Relaxed structures from a DFT study of the reaction O-AlMe(OiPr)* + N2O → O-Al(OMe)(OiPr)* + N2 (oxidant's insertion; following O-H* + AlMe2(OiPr) → O-AlMe(OiPr)* + CH4; the grafted Al is bonded to one O and one OH of the surface) on α-cristobalite SiO2(101) with 4.9 single silanols per nm²

They can include metastable forms, forms that only their symmetry keeps from distorting, and reference structures, such as a clean host or a free molecule. Many lattices were held, and may come from another functional. Learned potentials proposed many of the starting structures, and made any amorphous part.

A slab (1 Al, 4 C, 25 H, 2 N, 66 O and 32 Si atoms), relaxed in r2SCAN+rVV10 with the first 40 atoms held:
130
Lattice="12.8567 0 0 -2.0524 12.6918 0 0 0 25" pbc="T T F"
H 7.08 2.814 6
H 3.353 5.987 6
H -0.375 9.16 6
H 8.755 12.333 6
H 1.73 0.184 6.474
H 10.859 3.357 6.474
H 7.132 6.53 6.474
H 3.405 9.703 6.474
O 5.86 1.102 7.332
O 2.133 4.275 7.332
O 11.262 7.448 7.332
O 7.535 10.621 7.332
Si 6.589 2.542 7.355
Si 2.862 5.715 7.355
Si -0.866 8.888 7.355
Si 8.264 12.061 7.355
Si 2.254 0.294 7.843
O 9.266 0.518 7.774
Si 11.383 3.467 7.843
O 5.539 3.691 7.774
Si 7.656 6.64 7.843
O 1.812 6.864 7.774
Si 3.929 9.813 7.843
O 10.942 10.037 7.774
O 0 2.816 7.898
O 9.129 5.989 7.898
O 5.402 9.162 7.898
O 1.675 12.335 7.898
Si 5.232 0.017 8.345
O 2.383 1.84 8.29
Si 1.505 3.19 8.345
O 11.512 5.013 8.29
Si 10.634 6.363 8.345
O 7.785 8.186 8.29
Si 6.907 9.536 8.345
O 4.058 11.358 8.29
O 7.806 2.577 8.414
O 4.078 5.75 8.414
O 0.351 8.923 8.414
O 9.48 12.096 8.414
Si 9.107 1.719 8.857
O 10.408 2.675 8.868
Si 5.379 4.895 8.855
O 6.682 5.85 8.865
Si 1.65 8.065 8.852
O 2.954 9.021 8.866
Si 10.783 11.236 8.857
O -0.776 12.198 8.864
O 5.21 0.667 9.82
O 1.519 3.835 9.823
O 10.644 7.002 9.826
O 6.94 10.19 9.818
O 1.454 7.472 10.341
O 10.613 10.642 10.35
O 8.92 1.153 10.366
O 5.193 4.349 10.364
O 0.011 2.211 11.234
O 9.166 5.355 11.25
O 5.429 8.536 11.193
Si 6.24 9.936 11.239
Si 4.512 0.47 11.261
Si 0.821 3.616 11.257
Si 9.954 6.774 11.261
O 1.665 11.756 11.288
O 3.552 1.714 11.602
O -0.189 4.843 11.562
O 8.932 7.986 11.575
O 5.215 11.151 11.552
Si 9.378 1.373 11.908
Si 5.628 4.582 11.908
Si 1.902 7.73 11.877
Si 11.058 10.883 11.895
O 10.843 0.784 12.203
O 7.093 3.966 12.192
O 3.375 7.123 12.156
O 2.029 9.3 12.198
O -0.34 10.284 12.216
O -1.698 12.464 12.202
O 5.729 0.486 12.344
O 9.447 2.935 12.295
O 5.761 6.152 12.284
Si 12.405 1.154 12.383
O 1.953 3.635 12.407
Si 8.645 4.333 12.403
O 11.104 6.804 12.4
Si 4.917 7.524 12.363
O 7.37 9.959 12.394
Si 1.216 10.684 12.442
Si 4.975 12.301 12.649
Si -0.418 5.946 12.729
Si 8.709 9.104 12.731
O 8.317 0.551 12.841
Si 3.295 2.804 12.79
O 4.551 3.832 12.845
O 0.843 6.955 12.827
O 9.965 10.111 12.812
O -0.161 1.821 13.841
O 5.158 8.287 13.794
O 8.903 5.024 13.858
O 1.578 11.277 13.873
H 0.769 1.812 14.125
O -0.761 5.205 14.14
H 6.057 8.208 14.148
O 8.358 8.37 14.144
H 4.904 10.579 14.147
O 4.552 11.485 14.063
O 2.973 2.108 14.202
H 9.82 4.992 14.171
H -0.339 4.354 14.311
H 8.725 7.49 14.291
H 3.692 1.555 14.652
H 6.91 2.232 14.663
Al 2.825 11.648 15.023
H 5.596 3.269 15.235
N -1.506 11.603 15.217
O 4.859 0.676 15.28
C 6.353 2.545 15.55
N -0.627 11.87 15.871
H 3.474 9.399 16.051
C 5.695 1.356 16.226
H 7.045 3.045 16.232
C 3.188 10.381 16.448
H 6.483 0.659 16.558
O 0.292 12.153 16.56
H 4.053 2.426 17.111
H 2.317 10.217 17.09
H 4.006 10.708 17.101
C 4.863 1.763 17.429
H 4.42 0.886 17.907
H 5.475 2.291 18.165

A slab (1 Al, 4 C, 25 H, 2 N, 66 O and 32 Si atoms), relaxed in r2SCAN+rVV10 with the first 40 atoms held:
130
Lattice="12.8567 0 0 -2.0524 12.6918 0 0 0 25" pbc="T T F"
H 7.08 2.814 6
H 3.353 5.987 6
H -0.375 9.16 6
H 8.755 12.333 6
H 1.73 0.184 6.474
H 10.859 3.357 6.474
H 7.132 6.53 6.474
H 3.405 9.703 6.474
O 5.86 1.102 7.332
O 2.133 4.275 7.332
O 11.262 7.448 7.332
O 7.535 10.621 7.332
Si 6.589 2.542 7.355
Si 2.862 5.715 7.355
Si -0.866 8.888 7.355
Si 8.264 12.061 7.355
Si 2.254 0.294 7.843
O 9.266 0.518 7.774
Si 11.383 3.467 7.843
O 5.539 3.691 7.774
Si 7.656 6.64 7.843
O 1.812 6.864 7.774
Si 3.929 9.813 7.843
O 10.942 10.037 7.774
O 0 2.816 7.898
O 9.129 5.989 7.898
O 5.402 9.162 7.898
O 1.675 12.335 7.898
Si 5.232 0.017 8.345
O 2.383 1.84 8.29
Si 1.505 3.19 8.345
O 11.512 5.013 8.29
Si 10.634 6.363 8.345
O 7.785 8.186 8.29
Si 6.907 9.536 8.345
O 4.058 11.358 8.29
O 7.806 2.577 8.414
O 4.078 5.75 8.414
O 0.351 8.923 8.414
O 9.48 12.096 8.414
Si 9.107 1.721 8.852
O 10.409 2.675 8.869
Si 5.378 4.894 8.855
O 6.681 5.85 8.866
Si 1.65 8.062 8.852
O 2.953 9.021 8.867
Si 10.783 11.238 8.858
O -0.774 12.196 8.866
O 5.22 0.676 9.818
O 1.526 3.835 9.821
O 10.651 7.003 9.826
O 6.928 10.181 9.826
O 1.454 7.453 10.334
O 8.914 1.149 10.358
O 5.196 4.331 10.359
O 10.605 10.669 10.362
O 0.057 2.182 11.235
O 9.177 5.355 11.247
O 5.454 8.52 11.23
O 1.698 11.73 11.247
Si 4.523 0.456 11.256
Si 0.844 3.602 11.259
Si 9.974 6.768 11.265
Si 6.257 9.922 11.263
O 3.545 1.679 11.622
O -0.184 4.812 11.569
O 8.962 7.986 11.591
O 5.232 11.133 11.604
Si 9.401 1.374 11.888
Si 5.649 4.551 11.9
Si 1.919 7.697 11.867
Si 11.076 10.883 11.902
O 3.391 7.089 12.136
O 10.864 0.765 12.153
O 7.118 3.935 12.169
O 2.045 9.269 12.178
O -0.318 10.272 12.179
O 5.736 0.476 12.347
O 9.489 2.934 12.276
O 5.781 6.119 12.276
O -1.676 12.452 12.274
Si 12.417 1.146 12.386
O 1.986 3.642 12.398
Si 8.665 4.32 12.392
O 11.126 6.787 12.402
Si 4.931 7.487 12.377
O 7.406 9.958 12.401
Si 1.242 10.659 12.399
Si -0.402 5.92 12.735
Si 8.74 9.1 12.748
Si 5 12.318 12.661
O 8.342 0.566 12.834
Si 3.307 2.789 12.797
O 4.586 3.79 12.844
O 0.864 6.924 12.825
O 10.001 10.106 12.838
O -0.213 1.844 13.839
O 5.149 8.204 13.828
O 1.611 11.266 13.82
O 8.911 5.002 13.853
O -0.745 5.179 14.145
O 4.573 11.599 14.123
H 0.667 1.729 14.23
O 2.967 2.122 14.216
H 9.825 4.967 14.173
H 6.044 8.136 14.191
O 8.394 8.372 14.164
H -0.35 4.311 14.297
H 8.757 7.489 14.31
H 4.993 10.761 14.382
H 3.642 1.539 14.684
H 7.036 1.867 14.966
Al 2.832 11.65 14.969
H 5.748 3.067 15.165
O 4.712 0.615 15.416
C 6.372 2.341 15.694
H 1.923 8.923 15.665
N -0.779 12.558 15.94
O 3.234 10.48 16.131
N -0.199 11.708 16.32
C 5.501 1.312 16.394
H 6.992 2.88 16.416
C 2.619 9.254 16.45
H 3.382 8.478 16.57
H 6.144 0.58 16.908
H 3.899 2.652 16.91
C 4.565 1.942 17.409
H 2.056 9.336 17.387
H 3.956 1.177 17.895
H 5.128 2.478 18.178

A slab (1 Al, 4 C, 25 H, 2 N, 66 O and 32 Si atoms), relaxed in r2SCAN+rVV10 with the first 40 atoms held:
130
Lattice="12.8567 0 0 -2.0524 12.6918 0 0 0 25" pbc="T T F"
H 7.08 2.814 6
H 3.353 5.987 6
H -0.375 9.16 6
H 8.755 12.333 6
H 1.73 0.184 6.474
H 10.859 3.357 6.474
H 7.132 6.53 6.474
H 3.405 9.703 6.474
O 5.86 1.102 7.332
O 2.133 4.275 7.332
O 11.262 7.448 7.332
O 7.535 10.621 7.332
Si 6.589 2.542 7.355
Si 2.862 5.715 7.355
Si -0.866 8.888 7.355
Si 8.264 12.061 7.355
Si 2.254 0.294 7.843
O 9.266 0.518 7.774
Si 11.383 3.467 7.843
O 5.539 3.691 7.774
Si 7.656 6.64 7.843
O 1.812 6.864 7.774
Si 3.929 9.813 7.843
O 10.942 10.037 7.774
O 0 2.816 7.898
O 9.129 5.989 7.898
O 5.402 9.162 7.898
O 1.675 12.335 7.898
Si 5.232 0.017 8.345
O 2.383 1.84 8.29
Si 1.505 3.19 8.345
O 11.512 5.013 8.29
Si 10.634 6.363 8.345
O 7.785 8.186 8.29
Si 6.907 9.536 8.345
O 4.058 11.358 8.29
O 7.806 2.577 8.414
O 4.078 5.75 8.414
O 0.351 8.923 8.414
O 9.48 12.096 8.414
Si 9.107 1.718 8.854
O 10.407 2.676 8.867
Si 5.378 4.894 8.855
O 6.681 5.85 8.865
Si 1.652 8.064 8.852
O 2.954 9.021 8.865
Si 10.783 11.238 8.855
O -0.776 12.198 8.864
O 5.22 0.68 9.816
O 1.531 3.84 9.817
O 10.621 6.995 9.833
O 6.935 10.195 9.815
O 1.463 7.468 10.34
O 8.928 1.128 10.354
O 5.19 4.337 10.359
O 10.617 10.653 10.353
O 0.034 2.208 11.228
O 5.465 8.52 11.206
Si 6.253 9.931 11.243
O 1.694 11.742 11.247
Si 4.526 0.465 11.256
Si 0.839 3.615 11.251
O 9.17 5.374 11.313
Si 9.964 6.786 11.292
O 3.552 1.694 11.615
O -0.176 4.837 11.553
O 8.971 8.015 11.635
O 5.211 11.13 11.571
Si 9.402 1.358 11.889
Si 5.646 4.556 11.9
Si 1.931 7.723 11.871
Si -1.762 10.897 11.886
O 3.402 7.112 12.141
O 10.871 0.766 12.178
O 7.105 3.924 12.165
O 2.06 9.293 12.19
O -0.308 10.278 12.194
O -1.652 12.473 12.213
O 5.742 0.482 12.342
O 9.477 2.921 12.253
O 5.785 6.125 12.276
Si 12.427 1.153 12.376
O 1.974 3.645 12.397
Si 8.65 4.302 12.422
O 11.144 6.809 12.402
Si 4.947 7.499 12.365
O 7.396 9.984 12.381
Si 1.251 10.681 12.414
Si 4.991 12.302 12.648
Si -0.387 5.937 12.722
O 8.344 0.538 12.827
Si 3.303 2.799 12.792
O 4.571 3.811 12.844
O 0.873 6.949 12.826
Si 8.738 9.159 12.764
O 10.014 10.149 12.839
O -0.157 1.818 13.837
O 5.184 8.246 13.804
O 1.618 11.305 13.826
O 8.857 4.902 13.915
H 0.764 1.782 14.148
O -0.702 5.203 14.143
O 4.574 11.524 14.089
O 2.961 2.125 14.208
H 9.77 4.989 14.221
H 6.069 8.138 14.184
O 8.363 8.523 14.21
H 4.958 10.637 14.211
H -0.313 4.332 14.291
H 3.655 1.551 14.665
H 9.059 8.075 14.705
H 7.097 1.896 14.81
H 5.836 3.117 15.046
Al 2.829 11.652 15.009
O 4.783 0.662 15.343
N -0.756 8.407 15.342
O 0.332 8.852 15.3
N 11.058 7.976 15.394
C 6.463 2.382 15.558
H 3.283 9.362 16.061
C 5.598 1.369 16.288
H 7.114 2.913 16.257
C 3.131 10.379 16.442
H 6.252 0.643 16.798
H 4.033 2.742 16.829
H 2.269 10.329 17.116
H 4.001 10.625 17.06
C 4.699 2.026 17.32
H 4.087 1.278 17.829
H 5.291 2.56 18.067

A slab (1 Al, 4 C, 25 H, 2 N, 66 O and 32 Si atoms), relaxed in r2SCAN+rVV10 with the first 40 atoms held:
130
Lattice="12.8567 0 0 -2.0524 12.6918 0 0 0 25" pbc="T T F"
H 7.08 2.814 6
H 3.353 5.987 6
H -0.375 9.16 6
H 8.755 12.333 6
H 1.73 0.184 6.474
H 10.859 3.357 6.474
H 7.132 6.53 6.474
H 3.405 9.703 6.474
O 5.86 1.102 7.332
O 2.133 4.275 7.332
O 11.262 7.448 7.332
O 7.535 10.621 7.332
Si 6.589 2.542 7.355
Si 2.862 5.715 7.355
Si -0.866 8.888 7.355
Si 8.264 12.061 7.355
Si 2.254 0.294 7.843
O 9.266 0.518 7.774
Si 11.383 3.467 7.843
O 5.539 3.691 7.774
Si 7.656 6.64 7.843
O 1.812 6.864 7.774
Si 3.929 9.813 7.843
O 10.942 10.037 7.774
O 0 2.816 7.898
O 9.129 5.989 7.898
O 5.402 9.162 7.898
O 1.675 12.335 7.898
Si 5.232 0.017 8.345
O 2.383 1.84 8.29
Si 1.505 3.19 8.345
O 11.512 5.013 8.29
Si 10.634 6.363 8.345
O 7.785 8.186 8.29
Si 6.907 9.536 8.345
O 4.058 11.358 8.29
O 7.806 2.577 8.414
O 4.078 5.75 8.414
O 0.351 8.923 8.414
O 9.48 12.096 8.414
Si 9.1 1.719 8.85
O 10.408 2.667 8.87
Si 5.38 4.895 8.854
O 6.682 5.852 8.863
Si 1.65 8.063 8.853
O 2.954 9.019 8.866
Si 10.783 11.24 8.862
O -0.773 12.196 8.864
O 5.217 0.657 9.825
O 1.542 3.816 9.831
O 10.652 7 9.827
O 6.96 10.189 9.816
O 8.842 1.149 10.343
O 1.451 7.46 10.338
O 5.209 4.348 10.362
O 10.613 10.698 10.379
O 0.053 2.166 11.223
O 5.463 8.509 11.171
Si 6.264 9.913 11.233
Si 4.533 0.448 11.271
Si 0.865 3.573 11.273
O 9.218 5.317 11.251
Si 9.99 6.744 11.27
O 1.692 11.73 11.292
O 5.227 11.116 11.545
O 3.576 1.686 11.628
O -0.159 4.792 11.572
O 8.962 7.948 11.604
Si 9.363 1.331 11.864
Si 5.66 4.571 11.903
Si 1.915 7.7 11.872
Si 11.062 10.894 11.931
O 10.833 0.702 12.008
O 3.399 7.106 12.123
O 7.127 3.954 12.176
O 2.027 9.269 12.2
O -0.331 10.296 12.222
O 9.47 2.883 12.289
O 5.792 6.141 12.288
Si 4.938 7.506 12.342
O 5.753 0.454 12.353
Si 12.35 1.144 12.352
O 1.988 3.59 12.431
Si 8.684 4.292 12.398
O 11.15 6.773 12.398
O 7.395 9.932 12.388
Si 1.234 10.663 12.446
O -1.72 12.456 12.358
Si 4.995 12.26 12.648
Si -0.384 5.897 12.736
Si 8.728 9.076 12.745
O 8.342 0.505 12.836
Si 3.341 2.779 12.821
O 4.587 3.825 12.837
O 0.879 6.906 12.831
O 9.985 10.085 12.84
O 12.44 1.935 13.771
O 5.164 8.291 13.768
O 8.948 4.975 13.856
O 1.609 11.241 13.88
O -0.73 5.142 14.138
H 6.053 8.194 14.145
H 4.929 10.509 14.102
O 4.589 11.424 14.053
H -0.396 4.239 14.232
H 9.868 4.95 14.161
O 8.366 8.358 14.163
O 3.112 2.107 14.254
H 8.73 7.478 14.32
H 0.073 1.509 14.487
H 6.787 2.231 14.606
H 3.818 1.529 14.67
Al 2.873 11.53 15.033
O 4.895 0.544 15.378
H 5.518 3.166 15.409
C 6.338 2.462 15.576
N 0.889 0.354 15.843
H 3.586 9.241 15.929
H 7.093 2.953 16.196
C 5.821 1.203 16.251
N -0.375 12.362 16.263
H 6.675 0.528 16.434
C 3.29 10.196 16.382
O 0.44 11.644 16.718
H 2.446 9.979 17.041
H 4.122 10.511 17.024
H 4.278 2.154 17.407
C 5.138 1.497 17.574
H 4.786 0.573 18.039
H 5.823 1.994 18.267

A slab (1 Al, 4 C, 25 H, 2 N, 66 O and 32 Si atoms), relaxed in r2SCAN+rVV10 with the first 40 atoms held:
130
Lattice="12.8567 0 0 -2.0524 12.6918 0 0 0 25" pbc="T T F"
H 7.08 2.814 6
H 3.353 5.987 6
H -0.375 9.16 6
H 8.755 12.333 6
H 1.73 0.184 6.474
H 10.859 3.357 6.474
H 7.132 6.53 6.474
H 3.405 9.703 6.474
O 5.86 1.102 7.332
O 2.133 4.275 7.332
O 11.262 7.448 7.332
O 7.535 10.621 7.332
Si 6.589 2.542 7.355
Si 2.862 5.715 7.355
Si -0.866 8.888 7.355
Si 8.264 12.061 7.355
Si 2.254 0.294 7.843
O 9.266 0.518 7.774
Si 11.383 3.467 7.843
O 5.539 3.691 7.774
Si 7.656 6.64 7.843
O 1.812 6.864 7.774
Si 3.929 9.813 7.843
O 10.942 10.037 7.774
O 0 2.816 7.898
O 9.129 5.989 7.898
O 5.402 9.162 7.898
O 1.675 12.335 7.898
Si 5.232 0.017 8.345
O 2.383 1.84 8.29
Si 1.505 3.19 8.345
O 11.512 5.013 8.29
Si 10.634 6.363 8.345
O 7.785 8.186 8.29
Si 6.907 9.536 8.345
O 4.058 11.358 8.29
O 7.806 2.577 8.414
O 4.078 5.75 8.414
O 0.351 8.923 8.414
O 9.48 12.096 8.414
Si 9.106 1.72 8.854
O 10.407 2.675 8.867
Si 5.379 4.895 8.855
O 6.681 5.85 8.864
Si 1.65 8.064 8.852
O 2.954 9.02 8.865
Si 10.783 11.236 8.857
O -0.776 12.198 8.864
O 5.214 0.664 9.822
O 1.526 3.841 9.819
O 10.644 7.003 9.826
O 6.938 10.191 9.818
O 1.454 7.467 10.339
O 8.913 1.151 10.361
O 5.195 4.345 10.363
O 10.616 10.645 10.352
O 0.01 2.223 11.22
O 5.43 8.543 11.2
Si 6.241 9.942 11.241
Si 4.514 0.474 11.263
Si 0.826 3.625 11.252
O 9.157 5.374 11.258
Si 9.958 6.785 11.264
O 1.667 11.762 11.296
O 3.554 1.72 11.597
O -0.182 4.853 11.554
O 8.949 8.009 11.577
O 5.217 11.159 11.554
Si 9.38 1.38 11.897
Si 5.631 4.581 11.907
Si 1.904 7.729 11.874
Si 11.063 10.898 11.895
O 10.845 0.787 12.181
O 7.095 3.967 12.195
O 3.377 7.123 12.151
O 2.029 9.301 12.184
O -0.338 10.293 12.221
O -1.693 12.48 12.192
O 9.455 2.944 12.277
O 5.763 6.153 12.276
O 5.728 0.493 12.351
Si 12.404 1.166 12.368
O 1.956 3.64 12.405
Si 8.647 4.337 12.405
O 11.109 6.809 12.402
Si 4.918 7.523 12.363
O 7.373 9.971 12.394
Si 1.22 10.683 12.445
Si 4.981 12.313 12.646
Si -0.414 5.949 12.728
Si 8.716 9.123 12.734
O 8.322 0.562 12.836
Si 3.296 2.806 12.788
O 4.554 3.834 12.846
O 0.847 6.958 12.829
O 9.967 10.139 12.824
O -0.18 1.846 13.823
O 5.159 8.277 13.799
O 8.91 5.014 13.865
O 1.594 11.259 13.88
H 0.733 1.778 14.146
O -0.758 5.196 14.132
O 8.364 8.387 14.145
O 4.569 11.508 14.069
O 2.976 2.105 14.198
H 9.828 4.98 14.174
H 6.054 8.189 14.16
H 4.945 10.614 14.173
H -0.345 4.338 14.291
H 8.753 7.519 14.306
H 3.677 1.534 14.649
H 7.074 1.932 14.844
Al 2.845 11.616 15.029
H 5.775 3.111 15.087
O -1.319 11.868 15.064
O 4.792 0.631 15.345
C 6.422 2.39 15.594
H 3.448 9.325 15.977
N -0.558 11.876 15.966
C 5.585 1.342 16.306
H 7.051 2.932 16.305
C 3.241 10.311 16.412
H 6.259 0.624 16.802
N 0.167 11.886 16.83
H 3.981 2.658 16.877
H 4.116 10.583 17.013
H 2.409 10.176 17.109
C 4.669 1.951 17.352
H 4.08 1.176 17.845
H 5.247 2.488 18.109

A slab (1 Al, 4 C, 25 H, 2 N, 66 O and 32 Si atoms), relaxed in r2SCAN+rVV10 with the first 40 atoms held:
130
Lattice="12.8567 0 0 -2.0524 12.6918 0 0 0 25" pbc="T T F"
H 7.08 2.814 6
H 3.353 5.987 6
H -0.375 9.16 6
H 8.755 12.333 6
H 1.73 0.184 6.474
H 10.859 3.357 6.474
H 7.132 6.53 6.474
H 3.405 9.703 6.474
O 5.86 1.102 7.332
O 2.133 4.275 7.332
O 11.262 7.448 7.332
O 7.535 10.621 7.332
Si 6.589 2.542 7.355
Si 2.862 5.715 7.355
Si -0.866 8.888 7.355
Si 8.264 12.061 7.355
Si 2.254 0.294 7.843
O 9.266 0.518 7.774
Si 11.383 3.467 7.843
O 5.539 3.691 7.774
Si 7.656 6.64 7.843
O 1.812 6.864 7.774
Si 3.929 9.813 7.843
O 10.942 10.037 7.774
O 0 2.816 7.898
O 9.129 5.989 7.898
O 5.402 9.162 7.898
O 1.675 12.335 7.898
Si 5.232 0.017 8.345
O 2.383 1.84 8.29
Si 1.505 3.19 8.345
O 11.512 5.013 8.29
Si 10.634 6.363 8.345
O 7.785 8.186 8.29
Si 6.907 9.536 8.345
O 4.058 11.358 8.29
O 7.806 2.577 8.414
O 4.078 5.75 8.414
O 0.351 8.923 8.414
O 9.48 12.096 8.414
Si 9.107 1.718 8.853
O 10.407 2.676 8.867
Si 5.378 4.894 8.854
O 6.681 5.85 8.865
Si 1.652 8.064 8.851
O 2.954 9.022 8.866
Si 10.784 11.238 8.854
O -0.776 12.199 8.864
O 5.221 0.679 9.816
O 1.528 3.844 9.816
O 10.62 6.997 9.832
O 6.931 10.19 9.819
O 1.462 7.468 10.339
O 8.929 1.126 10.352
O 5.191 4.333 10.357
O 10.626 10.649 10.351
O 0.021 2.226 11.23
O 5.443 8.535 11.216
Si 6.245 9.938 11.248
Si 4.522 0.475 11.256
Si 0.833 3.629 11.25
O 9.148 5.393 11.311
Si 9.954 6.798 11.287
O 1.685 11.755 11.255
O -0.175 4.857 11.549
O 3.551 1.708 11.606
O 8.97 8.036 11.623
O 5.216 11.149 11.573
Si 9.402 1.37 11.885
Si 5.642 4.56 11.898
Si 1.925 7.731 11.87
Si -1.763 10.908 11.885
O 3.391 7.112 12.148
O 10.867 0.774 12.185
O 9.48 2.938 12.231
O 7.1 3.927 12.172
O 2.056 9.302 12.178
O -0.313 10.288 12.213
O -1.651 12.487 12.192
O 5.735 0.493 12.345
O 5.779 6.131 12.263
Si 12.425 1.162 12.375
O 1.969 3.654 12.395
Si 8.645 4.311 12.419
O 11.13 6.815 12.401
Si 4.936 7.5 12.369
O 7.382 9.981 12.394
Si 1.249 10.689 12.418
Si 4.991 12.321 12.65
Si -0.397 5.953 12.721
O 8.338 0.564 12.828
Si 3.298 2.807 12.787
O 4.564 3.821 12.844
O 0.858 6.97 12.826
Si 8.737 9.17 12.763
O 10.002 10.174 12.834
O -0.153 1.814 13.84
O 5.174 8.229 13.815
O 1.626 11.301 13.833
O 8.859 4.899 13.914
H 0.77 1.784 14.144
O -0.711 5.218 14.141
O 4.579 11.55 14.095
O 2.956 2.127 14.2
H 9.773 4.993 14.216
H 6.055 8.11 14.198
O 8.394 8.523 14.211
H 4.984 10.676 14.237
H -0.299 4.361 14.303
H 3.648 1.554 14.662
H 9.119 8.122 14.704
H 7.063 1.94 14.849
Al 2.834 11.659 15.017
H 5.776 3.134 15.078
N 11.176 8.085 15.324
N -0.599 8.407 15.344
O 4.765 0.667 15.358
O 0.529 8.741 15.372
C 6.415 2.411 15.593
H 3.367 9.385 16.057
C 5.566 1.377 16.313
H 7.049 2.953 16.299
C 3.165 10.39 16.447
H 6.231 0.656 16.815
H 3.975 2.714 16.87
H 2.3 10.294 17.11
H 4.018 10.67 17.076
C 4.654 2.004 17.352
H 4.057 1.239 17.853
H 5.237 2.54 18.106

A slab (1 Al, 4 C, 25 H, 65 O and 32 Si atoms), relaxed in r2SCAN+rVV10 with the first 40 atoms held:
127
Lattice="12.8567 0 0 -2.0524 12.6918 0 0 0 25" pbc="T T F"
H 7.08 2.814 6
H 3.353 5.987 6
H -0.375 9.16 6
H 8.755 12.333 6
H 1.73 0.184 6.474
H 10.859 3.357 6.474
H 7.132 6.53 6.474
H 3.405 9.703 6.474
O 5.86 1.102 7.332
O 2.133 4.275 7.332
O 11.262 7.448 7.332
O 7.535 10.621 7.332
Si 6.589 2.542 7.355
Si 2.862 5.715 7.355
Si -0.866 8.888 7.355
Si 8.264 12.061 7.355
Si 2.254 0.294 7.843
O 9.266 0.518 7.774
Si 11.383 3.467 7.843
O 5.539 3.691 7.774
Si 7.656 6.64 7.843
O 1.812 6.864 7.774
Si 3.929 9.813 7.843
O 10.942 10.037 7.774
O 0 2.816 7.898
O 9.129 5.989 7.898
O 5.402 9.162 7.898
O 1.675 12.335 7.898
Si 5.232 0.017 8.345
O 2.383 1.84 8.29
Si 1.505 3.19 8.345
O 11.512 5.013 8.29
Si 10.634 6.363 8.345
O 7.785 8.186 8.29
Si 6.907 9.536 8.345
O 4.058 11.358 8.29
O 7.806 2.577 8.414
O 4.078 5.75 8.414
O 0.351 8.923 8.414
O 9.48 12.096 8.414
Si 9.107 1.719 8.856
O 10.407 2.675 8.868
Si 5.379 4.895 8.855
O 6.682 5.85 8.865
Si 1.651 8.064 8.851
O 2.954 9.021 8.866
Si 10.782 11.237 8.856
O -0.776 12.197 8.865
O 5.22 0.676 9.817
O 1.518 3.836 9.821
O 10.645 7.001 9.827
O 6.937 10.192 9.818
O 1.457 7.462 10.336
O 8.924 1.145 10.364
O 5.196 4.345 10.363
O 10.604 10.652 10.352
O 0.03 2.204 11.245
O 5.451 8.528 11.202
Si 6.252 9.932 11.246
Si 4.52 0.468 11.255
Si 0.83 3.616 11.259
O 9.175 5.357 11.26
Si 9.966 6.773 11.267
O 1.681 11.75 11.252
O 3.554 1.705 11.608
O -0.184 4.839 11.565
O 8.951 7.99 11.588
O 5.22 11.138 11.575
Si 9.391 1.367 11.902
Si 5.64 4.572 11.906
Si 1.916 7.722 11.868
Si 11.072 10.881 11.891
O 3.388 7.114 12.144
O 10.857 0.776 12.194
O 7.105 3.956 12.184
O 2.047 9.294 12.174
O -0.323 10.275 12.179
O -1.683 12.456 12.229
O 5.732 0.48 12.345
O 9.463 2.929 12.284
O 5.773 6.142 12.285
Si 12.418 1.148 12.392
O 1.972 3.65 12.398
Si 8.656 4.323 12.405
O 11.119 6.804 12.403
Si 4.929 7.513 12.364
O 7.393 9.967 12.391
Si 1.232 10.679 12.407
Si -0.404 5.945 12.732
Si 8.728 9.111 12.739
Si 4.983 12.303 12.655
O 8.329 0.548 12.838
Si 3.301 2.805 12.789
O 4.568 3.819 12.845
O 0.859 6.952 12.825
O 9.992 10.112 12.827
O 5.162 8.271 13.799
O 1.598 11.283 13.829
O -0.162 1.81 13.853
O 8.91 4.997 13.867
O -0.745 5.206 14.145
O 4.559 11.511 14.087
H 0.759 1.775 14.161
O 2.962 2.124 14.203
H 9.827 4.967 14.18
H 6.057 8.184 14.161
O 8.366 8.394 14.156
H 4.924 10.613 14.188
H -0.315 4.361 14.323
H 8.779 7.545 14.349
H 3.653 1.547 14.66
H 7.033 1.975 14.817
Al 2.811 11.638 15.008
H 5.736 3.143 15.115
O 4.773 0.649 15.341
C 6.397 2.413 15.591
H 3.403 9.375 16.038
C 5.58 1.346 16.299
H 7.041 2.942 16.299
C 3.103 10.354 16.433
H 6.269 0.623 16.767
H 3.978 2.638 16.925
H 2.188 10.184 17.01
H 3.876 10.662 17.145
C 4.681 1.929 17.373
H 4.109 1.14 17.866
H 5.269 2.457 18.129
